Calculated properties

r2SCAN meta-GGA gives CsLiMgS2 (space group I-4m2) a bulk modulus of 29 GPa.
r2SCAN meta-GGA predicts that the (10-14) surface of Be2(BO3)F (space group R-3c) has a surface energy σ of 0.79 J/m^2.
r2SCAN meta-GGA predicts that Ni3Ti7 (space group P4/mmm, #123) has a heat of formation of -0.24 eV atom⁻¹.
r2SCAN meta-GGA gives AlRu2O6 (space group P321) (remark: the magnetic order is undecided) a highest magnetic moment on any atom of 1.23 μ_B, a magnetization of 0.00 T, a magnitude of the spin polarization at the Fermi level of 0.00 % and an energy advantage of parallel spin alignment over the best alternative arrangement of -123 meV per magnetic atom.
r²SCANh gives BaCu2O2 (space group I41/amd, #141) a theoretical energy gap of 2.34 eV.
DFT (PBEsol) predicts that YIrAl (space group Pnma) has a total magnetic moment per atom of 0.00 μB per atom.
rev-vdW-DF2 gives Bi2SeS2 (space group R-3m) a theoretical energy gap of 0.63 eV.
r2SCAN meta-GGA gives Mg2N4SiSn (space group I-42m, #121) a volume per atom of 12.1 Å³ per atom.
r²SCAN+DMFT at 600 K with a fixed double counting gives orthorhombic lanthanum titanium trioxide a minimum of the magnetic-ion character at the VBM and at the CBM (DMFT, 0 if gapless or if the gap is set by a wide band) of 0.00 %.
r²SCAN+rVV10 predicts that Ca2Sb(001) surface (space group I4/mmm, #139) has an E_vac − E_VBM of 2.64 eV.
r2SCAN meta-GGA predicts that CdS2Tb4 (space group Cmcm, #63) (remark: 4f levels left out) has a theoretical energy gap of 0.00 eV.
the RPA on the bulk modulus (on r²SCAN's orbitals) gives Ag2BGaO4 (space group I-4, #82) a random phase approximation (RPA) bulk modulus B of 151.9 GPa.
r²SCAN+U predicts that K3MoF6 (potassium hexafluoromolybdate(III)) (space group Fm-3m, #225) has a volume per atom of 18.3 Å³ per atom.
the RPA on formation and cohesion (on r²SCAN's orbitals) predicts that CrSi2-type tantalum digermanide has an atomisation energy per atom within the random phase approximation (RPA) of 5.51 eV atom⁻¹ and an E_f (RPA) of -0.24 eV atom⁻¹.
r2SCAN meta-GGA gives a (110)-oriented surface of zircon (ZrSiO4) a surface energy σ of 1.41 J/m^2.
r2SCAN meta-GGA gives Bi2Cu4O5 (space group Pnna, #52) a volumetric mass density of 7.88 g/cc, a decomposition energy (negative if stable) of 75 meV/atom and an E_coh of 3.93 eV atom⁻¹.
r²SCAN+U gives HfO9V3 (space group Cc, #9) a shear modulus of 25 GPa and a Young's modulus E of 62 GPa.
r2SCAN meta-GGA predicts that CaP (calcium monophosphide) (space group P-62m, #189) has a volumetric mass density of 2.45 g/cc, a decomposition energy (negative if stable) of -35 meV/atom and an E_coh of 4.02 eV atom⁻¹.
G0W0@r²SCAN gives C18H10O3NSF5 (space group P21) a theoretical Eg,dir − Eg (G0W0, no excitonic effects) of 0.05 eV.
r²SCAN+rVV10 predicts that a (120)-oriented surface of As4Se4 (tetraarsenic tetraselenide) (space group P21/c, #14) has a surface energy σ of 0.21 J/m^2.
r2SCAN meta-GGA predicts that FeS4V2 (space group C2/m, #12) has a total magnetic moment per atom of 0.00 μB per atom.
r2SCAN meta-GGA gives B2MnTi2 (space group P4/mbm, #127) a volume per atom of 10.3 Å³ per atom.
DFT (PBEsol) gives MnB2 (manganese diboride) (space group P6/mmm, #191) a highest magnetic moment on any atom of 2.06 μ_B, a magnetization of 0.00 T, a magnitude of the spin polarization at the Fermi level of 0.00 % and an energy advantage of parallel spin alignment over the best alternative arrangement of -50 meV per magnetic atom. Measurements on it find an ordered moment of 2.6 μB (for Mn, 77 K) and a saturation moment per atom of 0.0833 μB (AlB2 type, bulk magnetic measurements).
r²SCAN+rVV10 predicts that CuC6N2H16Br4 (space group P-1, #2) has a volumetric mass density of 2.51 g/cc, a decomposition energy (negative if stable) of 77 meV/atom and an E_coh of 3.86 eV atom⁻¹.